First-principles data

When hexagonal MgAl$_{5}$ (P-6m2, #187) is calculated with r²SCAN, the real part ε$_{1}$ of the complex permittivity for 633 nm light is -56 and the imaginary part of the relative permittivity at 633 nm is 18. We ran r²SCAN on WMo (Fd-3m) and found that its real part ε$_{1}$ of the complex permittivity for 633 nm light is 0.42 and its imaginary part of the relative permittivity at 633 nm is 29. We ran r²SCAN on orthorhombic MgGa$_{3}$Al$_{2}$ (Cmmm, #65) and found that its real part ε$_{1}$ of the complex permittivity for 633 nm light is -51 and its imaginary part of the relative permittivity at 633 nm is 33. We ran r²SCAN on hexagonal Zr$_{3}$RhAu$_{2}$Al$_{3}$ (P-62m, #189) and found that its real part ε$_{1}$ of the complex permittivity for 633 nm light is 1.2 and its imaginary part of the relative permittivity at 633 nm is 20. When WPd14Cu (P4/mmm) is calculated with r²SCAN, the real part ε$_{1}$ of the complex permittivity for 633 nm light is -17 and the imaginary part of the relative permittivity at 633 nm is 25. When cubic LaMg$_{2}$Zn (F-43m, #216) is calculated with r²SCAN, the real part ε$_{1}$ of the complex permittivity for 633 nm light is 2.3 and the imaginary part of the relative permittivity at 633 nm is 31. When monoclinic Sr$_{3}$Ag$_{2}$Bi$_{4}$ (C2/m, #12) is calculated with r2SCAN+rVV10, the real part ε$_{1}$ of the complex permittivity for 633 nm light is 6.0 and the imaginary part of the relative permittivity at 633 nm is 11. When orthorhombic Ca$_{2}$Mg (Cmcm, #63) is calculated with r²SCAN, the real part ε$_{1}$ of the complex permittivity for 633 nm light is -6.8 and the imaginary part of the relative permittivity at 633 nm is 7.9. We ran r²SCAN on monoclinic Ag$_{2}$Au$_{3}$Al$_{2}$ (C2/m, #12) and found that its real part ε$_{1}$ of the complex permittivity for 633 nm light is -6.5 and its imaginary part of the relative permittivity at 633 nm is 18. We ran r²SCAN on monoclinic Ca$_{3}$Au$_{8}$Al$_{3}$ (C2/m, #12) and found that its real part ε$_{1}$ of the complex permittivity for 633 nm light is -13 and its imaginary part of the relative permittivity at 633 nm is 15. We ran r²SCAN on rhombohedral LuMg$_{3}$Rh$_{4}$ (R-3m, #166) and found that its real part ε$_{1}$ of the complex permittivity for 633 nm light is -5.3 and its imaginary part of the relative permittivity at 633 nm is 12. When orthorhombic Sr$_{2}$Ir$_{2}$ZnGa (Ibam, #72) is calculated with r²SCAN, the real part ε$_{1}$ of the complex permittivity for 633 nm light is -1.3 and the imaginary part of the relative permittivity at 633 nm is 18. When orthorhombic LaPd$_{10}$Pt$_{2}$ (Fmmm, #69) is calculated with r²SCAN, the real part ε$_{1}$ of the complex permittivity for 633 nm light is -6.8 and the imaginary part of the relative permittivity at 633 nm is 19. We ran r²SCAN on CaPd8Zn4 (I4/mmm) and found that its real part ε$_{1}$ of the complex permittivity for 633 nm light is -5.4 and its imaginary part of the relative permittivity at 633 nm is 18. We ran r²SCAN on Mn2RhGe (F-43m) and found that its real part ε$_{1}$ of the complex permittivity for 633 nm light is 3.6 and its imaginary part of the relative permittivity at 633 nm is 15. When SrMg7Al5 (Imm2) is calculated with r²SCAN, the real part ε$_{1}$ of the complex permittivity for 633 nm light is -25 and the imaginary part of the relative permittivity at 633 nm is 22. We ran r²SCAN on monoclinic Y$_{2}$Ir$_{2}$Sn (C2/c, #15) and found that its real part ε$_{1}$ of the complex permittivity for 633 nm light is 3.4 and its imaginary part of the relative permittivity at 633 nm is 17. When hexagonal SrC$_{18}$ (P-62m, #189) is calculated with r2SCAN+rVV10, the real part ε$_{1}$ of the complex permittivity for 633 nm light is -0.90 and the imaginary part of the relative permittivity at 633 nm is 2.3. We ran r²SCAN on tetragonal Sc$_{5}$Ni$_{4}$Ag (P4/mmm, #123) and found that its real part ε$_{1}$ of the complex permittivity for 633 nm light is -0.91 and its imaginary part of the relative permittivity at 633 nm is 7.0. When tetragonal ZrCo$_{2}$GaAl$_{4}$ (I4/mmm, #139) is calculated with r²SCAN, the real part ε$_{1}$ of the complex permittivity for 633 nm light is 5.9 and the imaginary part of the relative permittivity at 633 nm is 19. When tetragonal MgAg$_{2}$Sb (I4/mmm, #139) is calculated with r²SCAN, the real part ε$_{1}$ of the complex permittivity for 633 nm light is -7.4 and the imaginary part of the relative permittivity at 633 nm is 16. When orthorhombic Pd$_{2}$IrS$_{2}$ (Ibam, #72) is calculated with r²SCAN, the real part ε$_{1}$ of the complex permittivity for 633 nm light is 6.3 and the imaginary part of the relative permittivity at 633 nm is 19. We ran r²SCAN on cubic AuSbAs (P2$_{1}$3, #198) and found that its real part ε$_{1}$ of the complex permittivity for 633 nm light is 1.2 and its imaginary part of the relative permittivity at 633 nm is 31. We ran r²SCAN on trigonal Sr$_{3}$ScNb$_{2}$O$_{9}$ (P-3m1, #164) and found that its real part ε$_{1}$ of the complex permittivity for 633 nm light is 2.0 and its imaginary part of the relative permittivity at 633 nm is 0.46. We ran r²SCAN on Y2Cu4AlSi3 (P-4m2) and found that its real part ε$_{1}$ of the complex permittivity for 633 nm light is 2.6 and its imaginary part of the relative permittivity at 633 nm is 17. We ran r²SCAN on tetragonal Mg$_{2}$Rh$_{4}$Pt$_{2}$B (I4/mmm, #139) and found that its real part ε$_{1}$ of the complex permittivity for 633 nm light is -9.0 and its imaginary part of the relative permittivity at 633 nm is 17. When tetragonal Mg$_{2}$Au$_{3}$Zn (P4/mmm, #123) is calculated with r²SCAN, the real part ε$_{1}$ of the complex permittivity for 633 nm light is -31 and the imaginary part of the relative permittivity at 633 nm is 22. When tetragonal CaSc$_{2}$Ni$_{3}$ (P4/mmm, #123) is calculated with r²SCAN, the real part ε$_{1}$ of the complex permittivity for 633 nm light is -2.7 and the imaginary part of the relative permittivity at 633 nm is 8.4. We ran r²SCAN on tetragonal SmRh$_{2}$Si$_{2}$ (I4/mmm, #139) and found that its real part ε$_{1}$ of the complex permittivity for 633 nm light is -2.5 and its imaginary part of the relative permittivity at 633 nm is 17. When ErCuSb2 (P4/nmm) is calculated with r²SCAN, the real part ε$_{1}$ of the complex permittivity for 633 nm light is 5.4 and the imaginary part of the relative permittivity at 633 nm is 17. When orthorhombic Zr$_{3}$RhIr$_{2}$ (Immm, #71) is calculated with r²SCAN, the real part ε$_{1}$ of the complex permittivity for 633 nm light is 2.7 and the imaginary part of the relative permittivity at 633 nm is 25. When ZrTa2Nb6 (C2/m) is calculated with r²SCAN, the real part ε$_{1}$ of the complex permittivity for 633 nm light is -5.2 and the imaginary part of the relative permittivity at 633 nm is 14.